When a (101̄0)-oriented Ba₂Pt₂Al surface [R3̄m] (7.5 Å film) is calculated with PBEsol, the work function φ is 2.91 eV.
When Co4IrPtCu4Al6 [Fmm2] is calculated with MGGAC, the mean density of states in a window of roughly ±0.4 eV centred on EF is 0.446 states/eV per atom.
When YFeIrSi₂ [I4̄m2] is calculated with PBEsol, the mean density of states in a window of roughly ±0.2 eV centred on EF is 0.465 states/eV per atom, the G_Hill is 100.2 GPa, the E_VRH is 251.8 GPa, the C11 is 294.7 GPa, the C12 is 119.0 GPa and the C13 is 111.0 GPa.
When YRh₂Pt [C2/m] is calculated with r2SCAN, the unit cell dimension a is 9.097 Å, the lattice parameter b is 5.252 Å and the c is 9.272 Å.
When a (100)-oriented Sr₂Ag₂Ga surface [C2/c] (20.0 Å film) is calculated with PET-MAD-S 1.6 (machine-learned potential), the specific surface energy is 0.62 J/m².
When Ga_Ni (site 2 of 5) in Fe₄Co₂PtNi₉ [Pmmm] (5.56% Ga) is calculated with r2SCAN+rVV10, the mean density of states in a window of roughly ±0.4 eV centred on EF is 0.543 states/eV per atom, the spin polarisation in the vicinity of the Fermi level is -47.19 %, the M_tot per cell is 44.15 Bohr magnetons and the maximum site-projected spin moment is 3.217 Bohr magnetons.
We ran PET-OMAD-S (machine-learned potential) on PtCuAl₄ [C2/m] and found that its minimum optical phonon frequency ω_min at the Γ point (imaginary modes negative) is 78.98 cm^-1.
We ran WC on a (010)-oriented RhPt₂Ge₄ surface [C2/m] (5.0 Å film) (remark: doubtful: it includes the strain energy of another functional's geometry) and found that its specific surface energy is 1.45 J/m².
We ran HSE06 on As_Se (site 2 of 5) in ordered CdS₀.₃₇₅Se₀.₆₂₅ [P3m1] (1 in 15) and found that its calculated gap between the highest occupied and lowest unoccupied levels is 0.000 eV.
We ran r2SCAN on a (110)-oriented HfTiTaPd surface [P4mm] (6.8 Å film) and found that its work function φ is 4.22 eV.
We ran r2SCAN on Pb_P (next to 2 P) in HgP₂ [P4₃2₁2] (1 in 32) and found that its energy of substitution is 1.33 eV.
When a neutral C interstitial in Hf5Ge3N [P63/mcm] (36-atom cell, from the pure elements) is calculated with optB88-vdW (remark: doubtful: it includes the strain energy of another functional's geometry), the formation energy E_f is 1.71 eV.
When Rb₂TeBr₃ClI₂ [Cm] is calculated with AM05, the mh* (harmonic average over directions) is 1.232 m0.
We ran r2SCAN+rVV10 on Pb_In (6-fold site) in brownmillerite Ba₂In₂O₅ (1 in 8) (remark: doubtful) and found that its M_tot per cell is 0.111 Bohr magnetons and its maximum site-projected spin moment is 0.021 Bohr magnetons.
When Hf₆MnVN₂ [Amm2] is calculated with HSE06 (remark: doubtful: the cell and its end members may not have kept one structure), the alloy formation enthalpy from the Cmcm parent compounds Hf₃MnN and Hf₃VN is -229.4 meV per atom.
We ran MACE-MPA-0+D3(BJ) (machine-learned potential) on BaPdO₃ [C2/m] (remark: without LO-TO splitting) and found that its ω_max(Γ) is 540 cm^-1.
When NaLiPb₂S₃ [Cm] is calculated with PBEsol, the electron effective mass m* is 0.40 m0.
We ran r2SCAN on a neutral Mg-on-Zr antisite in MgZrRhIn [F-43m] (32-atom cell, from the pure elements) and found that its formation energy E_f is 1.55 eV.
When the (100) surface of Pb3Sn2Se2Te3 [C2/m] (19.1 Å film) is calculated with SCAN+rVV10 (remark: doubtful: it includes the strain energy of another functional's geometry), the specific surface energy is 0.46 J/m².
We ran PBEsol on nadorite (PbSbO₂Cl) and found that its E_form is -1.38 eV per atom.
When the (010) surface of Ga3AlN2As2 [Cm] (3.5 Å film) is calculated with HSE06, the calculated smallest direct gap is 3.119 eV.
When a (001) film of TaPt₂ (about 8 Å thick ({11-20} on the underlying hexagonal axes), with V for the outermost Ta) is calculated with HSE03 (remark: doubtful: this k-mesh is coarse for a metal), the work function φ is 4.28 eV.
When a (100)-oriented CsCaMnCl₆ surface [C2] (13.8 Å film) is calculated with PBEsol, the specific surface energy is 0.15 J/m².
We ran r2SCAN on a (010)-oriented Sr₂CoReO₆ surface [P2₁/c] (8.3 Å film) (remark: not the ground state; doubtful) and found that its calculated band gap is 0.00 eV.
When In_Se× (next to 3 In) in ordered In₀.₅Ga₀.₅S₀.₅Se₀.₅ [R3m] (32-atom cell, from the pure elements) is calculated with rVV10 (remark: doubtful), the formation energy E_f is 2.21 eV.
We ran LDA on a (101̄0)-oriented Sc₃O surface [R3̄c] (6.4 Å film) (remark: doubtful: it includes the strain energy of another functional's geometry) and found that its specific surface energy is 1.46 J/m².
When CsBeBr3 [Cmc21] is calculated with PBEsol, the E_form is -1.51 eV per atom.
We ran LDA on a neutral I vacancy (site 2 of 2) in MoTlOI4 [P1] (28-atom cell) (remark: not the ground state; doubtful: the moment doesn't fit the electron count, so bands are partly filled on this k-mesh) and found that its M_tot per cell is 4.375 Bohr magnetons and its maximum site-projected spin moment is 1.156 Bohr magnetons.
We ran HSE06 on the (100) surface of Sr4SbTe2Cl [I4/mmm] (16.3 Å film) and found that its specific surface energy is 0.31 J/m².
We ran HSE06 on CoRhAs₂ [Pmn2₁] and found that its mean density of states in a window of roughly ±0.4 eV centred on EF is 0.360 states/eV per atom.
When a neutral Pd vacancy (site 2 of 5) in Mg3Pd12Al [P4/mmm] (32-atom cell, from the pure elements) is calculated with r2SCAN+SOC (remark: doubtful: it includes the strain energy of another functional's geometry), the formation energy E_f is 1.04 eV.
We ran MACE-MPA-0 (machine-learned potential) on Co₄AlB [I422] and found that its alloy formation enthalpy from the I4/mcm parent compounds Co₂B and Co₂Al is 118.4 meV per atom.